When Ag2Al2TeSe3 (C2) is calculated with r²SCAN+rVV10, the principal component of the electric field gradient at the silver site is 4.13 ×10²¹ V/m², the (V_xx − V_yy)/V_zz at the Ag site is 0.23, the principal component of the electric field gradient at the aluminum site is 0.21 ×10²¹ V/m², the (V_xx − V_yy)/V_zz at the Al site is 0.34, the magnitude of C_Q(Al) is 0.743 MHz and the highest NQR transition frequency for Al is 0.218 MHz.
We ran r²SCAN+U on TiUKO5 (C2/c, #15) and found that its principal component of the electric field gradient at the potassium site is 2.91 ×10²¹ V/m², its (V_xx − V_yy)/V_zz at the K site is 0.55, its magnitude of C_Q(K) is 4.25 MHz, its highest NQR transition frequency for K is 2.23 MHz, its principal component of the electric field gradient at the titanium site is -1.70 ×10²¹ V/m² and its (V_xx − V_yy)/V_zz at the Ti site is 0.55.
When Al2RaCl8 (P2/c, #13) is calculated with r²SCAN+rVV10, the principal component of the electric field gradient at the radium site is -14.7 ×10²¹ V/m², the (V_xx − V_yy)/V_zz at the Ra site is 0.63, the principal component of the electric field gradient at the aluminum site is 0.68 ×10²¹ V/m², the (V_xx − V_yy)/V_zz at the Al site is 0.57, the magnitude of C_Q(Al) is 2.40 MHz and the highest NQR transition frequency for Al is 0.681 MHz.
We ran DFT (r2SCAN) on Ag2Mg3La2 (C2/m, #12) and found that its principal component of the electric field gradient at the lanthanum site is 5.25 ×10²¹ V/m², its (V_xx − V_yy)/V_zz at the La site is 0.62, its magnitude of C_Q(La) is 26.1 MHz, its highest NQR transition frequency for La is 5.37 MHz, its principal component of the electric field gradient at the silver site is 7.82 ×10²¹ V/m² and its (V_xx − V_yy)/V_zz at the Ag site is 0.79.